The etch step (*O)SiF3 + HF(g) + NH3(g) → *OH + NH3(g) + SiF4(g) (HF breaking the last Si-O back bond, with NH3 as the proton's relay; once the site has reacted with 2 HF) on (101) α-cristobalite SiO₂ bearing 4.9 NH₂ groups per nm² (simulation cell of 1.63 nm²) was studied in r2SCAN+rVV10 (remark: this method missed its lab check on barriers; the surface is metastable, as it has a lower form), where its ΔE‡ from an intermediate equals 0.74 eV, its TS energy relative to isolated reactants equals -0.95 eV and its reverse energy barrier ΔE‡ relative to an intermediate equals 0.72 eV.
One NO molecule in amorphous Si₂₈B₂₄N₅₄C₈H₁₀ cell representing SiBCN with 8 at.% H (most favorable site in one cell, center to nearest glass atom 2.65 Å before insertion, shortest contact after insertion 2.35 Å for O–H) was studied in PBE0-D3(BJ) on r2SCAN+rVV10 geometries (remark: not checked against measurements; the glass is a bond-switching model; the search can miss sites where the gas takes an electron or reacts; for the intact gas, which may also react with the glass), where its incorporation energy E_inc (free-gas reference, negative means bound) equals -0.32 eV.
Within DFT-r2SCAN, an O atom (bonded to 3 In and 1 Zn; 3.59 Å from the defect) at an O vacancy (charge +2; the missing O was bonded to 3 In; nearest metals In at 2.0 Å, In at 2.5 Å, In at 3.4 Å, In at 3.5 Å and In at 3.7 Å) in amorphous In-Zn oxide (In:Zn = 2:1) (remark: not checked against measurements; a learned potential made the glass; without the cell's charged background, about 0.2 eV higher per unit of positive charge; with the core hole its sign may differ) is found to have an initial-state O 1s core-level binding energy shift relative to the O average in the defect-free film of 0.40 eV and an initial-state chemical shift of the O 1s XPS binding energy from the same atom's defect-free value of 0.01 eV.
Ba on Hf's site next to W on Hf's site in monoclinic HfO2 (space group P21/c) (in its lowest form at each charge) was studied in DD-r2SCAN (remark: not checked against measurements), where its P_min (q = 0), lowest principal value of the elastic dipole tensor Pij (P > 0 for expansion) equals 11.2 eV, its intermediate eigenvalue of the elastic dipole tensor in charge state 0 (positive for lattice expansion) equals 22.8 eV and its largest eigenvalue of the defect force-dipole tensor at charge 0 (positive when the defect expands the lattice) equals 34.1 eV.
the reaction Al(N(CH3)2)2(acac)* → Al(N(CH3)2)2* + acac* on Al-terminated Ni2Al3(10-11) (acac: acetylacetonate) was studied in harmonic transition-state theory on optB88-vdW//rev-vdW-DF2 (remark: the same calculation in rev-vdW-DF2 missed its lab check on barriers; the saddle has no imaginary mode on a rigid slab), where its lg(k_fwd/s⁻¹) at 200 °C equals 3.4, its lg(k_fwd/s⁻¹) at 300 °C equals 5.1, its lg(k_fwd/s⁻¹) at 400 °C equals 6.4, its common logarithm of the rate constant of the back reaction in s⁻¹ per site, at 300 °C and unit coverages equals 6.8 and its log10 of the reaction probability per incident gas molecule at 300 °C equals 0.0.
Within ωB97M-V/C-PCM//B3LYP-D4, the aqueous cleavage of the Si-Si bond of SiH-Si at a corner of a ten-atom cage cut from silicon and capped with H, as on a (111) face (a cluster model of silicon) by water (helped by H3PO4) (associative pathway, 3 additional explicit waters, etchant concentration 1 mol/L) (remark: this method missed its lab check) is found to have a ΔG‡ at 25 °C (maximum rise in G from the reactants or any prior minimum) of 169.6 kJ mol⁻¹ and a decadic logarithm of the Eyring–Polanyi rate per bond in s⁻¹ at 25 °C with etchant at 1 mol dm⁻³ of -16.9.
Within DFT-r2SCAN, an O atom (neighbours Ga at 1.85 Å (which has 4 O), Ga at 1.91 Å (4 O), Ga at 1.96 Å (4 O); 2.23 Å from the defect) at an O vacancy (charge +2; the missing O was bonded to 3 Ga; nearest metals Ga at 1.8 Å, Ga at 2.3 Å, Ga at 2.4 Å, Ga at 2.5 Å and In at 3.5 Å) in amorphous In-Ga oxide (In:Ga = 1:5) (remark: not checked against measurements; a learned potential made the glass; without the cell's charged background, about 0.2 eV higher per unit of positive charge; with the core hole its sign may differ) is found to have an initial-state O 1s core-level binding energy shift relative to the O average in the defect-free film of 1.14 eV and an initial-state chemical shift of the O 1s XPS binding energy from the same atom's defect-free value of 1.21 eV.
An O atom (bonded to 1 In, 1 Ga and 1 Zn; 3.66 Å from the defect) at an O vacancy holding one H (charge -1; as H on metal; the missing O was bonded to 3 In; nearest metals In at 1.9 Å, In at 2.0 Å, In at 2.4 Å, In at 3.0 Å and Ga at 3.5 Å) in amorphous InGaZnO_x (In/Ga/Zn molar ratio 3/2/1) was studied in DFT-r2SCAN (remark: not checked against measurements; a learned potential made the glass; metals trap two of the electrons, and in HSE06 such forms are almost never as stable as charge +1; without the cell's charged background, about 0.2 eV higher per unit of positive charge; with the core hole its sign may differ), where its initial-state O 1s core-level binding energy shift relative to the O average in the defect-free film equals -0.36 eV and its initial-state chemical shift of the O 1s XPS binding energy from the same atom's defect-free value equals -0.25 eV.
Within DFT-HSE06, a gallium dangling bond back-bonded to three nitrogen atoms near the interface of Si₃N₄ on polar GaN faces (0.6 Å into the GaN from interface 1, the Ga face, (0001), of GaN against Si3N4, total charge 0, reaction: Ga• + HF → Ga-F + H) (remark: one path at one site in one model; the released atom ends up bonded, not free; an end point may not be fully relaxed; more than one step, with one saddle converged; not checked against measurements) is found to have an energy of the transition state with respect to the neutral dangling bond plus free HF of 0.89 eV.
Within harmonic transition-state theory on optB88-vdW//rev-vdW-DF2, the reaction cyclo[CH(O)CHCHCHCH]* → (Cp)* + O* on Rh(111) precovered with 9.9 O per nm² (in-plane cell area 1.01 nm²) (remark: the same calculation in rev-vdW-DF2 missed its lab check on clean surfaces' barriers; the layer rearranges into a higher form than its reference, and a lower one may exist; the search may have missed a lower arrangement of the layer) is found to have a common logarithm of the rate constant of the back reaction in s⁻¹ per site, at 300 °C and unit coverages of -0.1.
HCOOH adsorbed on Mo(110) precovered with 1.7 (CH3)3CN per nm² (1.75 nm² cell) was studied in optB88-vdW//rev-vdW-DF2 (remark: the same calculation in rev-vdW-DF2 missed its lab check on clean surfaces), where its adsorption energy, with more negative values meaning stronger binding equals -1.78 eV.
HNMe2 adsorbed on graphite(0001) (molecular adsorbate, areal density 0.77 nm⁻²) was studied in r2SCAN+rVV10, where its shortest adsorbate-surface N(ads)···C(surf) contact (non-bonded) equals 3.27 Å.
Within CCSD(T)//ωB97X-D3(BJ), the gas-phase addition WO2Cl2 + HF → WO(OH)Cl2F (remark: not checked against measurements; part of the path wasn't followed, so the barrier may be higher; its basis overbinds saddles with such heavy atoms, so the barrier is probably too low) is found to have an activation enthalpy at 298 K relative to the separated reactants on the singlet surface of 37.2 kJ mol⁻¹.
the reaction Ru(CH2CHCHCH2)(PhEt)* → Ru(cyclo[C(CH2CH2)CHCHCHCHCH])(CH2CHCHCH2)* + H* on Ru(10-15) precovered with 5.9 CO per nm² (1.69 nm² cell, PhEt: ethylbenzene) was studied in rev-vdW-DF2, where its TS C···H distance (bond cleavage) equals 1.63 Å, its rigid-slab imaginary frequency at the first-order saddle point, given as a positive number equals 886 cm⁻¹, its total net Bader charge of the adsorbed species in the TS geometry equals -0.28 e and its zero-point energy contribution to the forward activation barrier equals -0.14 eV.
Co(EtCp)2 adsorbed on Si-terminated CoSi2(111) precovered with 16.1 Si per nm² (in-plane cell area 1.49 nm²) was studied in rev-vdW-DF2, where its net adsorbate charge (Bader partitioning of the electron density) equals -0.12 e, its Δφ on adsorption equals -1.14 eV and its ω_max of the adsorbate (harmonic) equals 3149 cm⁻¹.
Within r2SCAN+rVV10, the reaction Zr* + F* + Hacnac(g) → Zr(acnac)* + HF(g) (acnac = 4-iminopent-2-en-2-olate) at a top Zr atom (originally bonded to 6 F) on β-ZrF₄ (100) facet (surface area of 1.54 nm² per cell) (remark: not checked against measurements) is found to have a ligand-uptake reaction energy of -1.01 eV.